DFT results

amorphous InGaZnO4 (cooled at 270 K/ps), O atom (neighbours Zn at 1.86 Å (which has 3 O), Ga at 1.92 Å (4 O), Zn at 2.14 Å (5 O), In at 2.27 Å (5 O); 3.47 Å from the defect) at an O vacancy (charge +2; the missing O was bonded to 1 In and 2 Zn; nearest metals Zn at 2.6 Å, Zn at 2.7 Å, In at 3.1 Å, Zn at 3.5 Å and Ga at 3.6 Å)
functional: r2SCAN ΔSCF
remark: not checked against measurements; a learned potential made the glass; includes a lasting rearrangement of the glass; without the cell's charged background, about 0.2 eV higher per unit of positive charge
O 1s XPS binding energy shift vs. the mean over O atoms in the defect-free film: 1.02 eV